{"formula": "orthorhombic Ba3Ta2S7", "sg": "Cmmm", "xc": "r2SCAN+rVV10", "interband ε2 (3 eV)": 8.5, "interband ε2 (5 eV)": 5.1}